Computed values

MnFeSn (Pnma, #62) (-3.6% (001) biaxial strain) was studied in MACE-MPA-0 (machine-learned potential), where its V/N equals 15.1 A^3/atom.

Measurements on LaSb (Fm-3m) find a band gap of 0 eV (NaCl type, a metal, no gap). Within HSE06 hybrid DFT, rocksalt LaSb is found to have a theoretical energy band gap of 0.00 eV.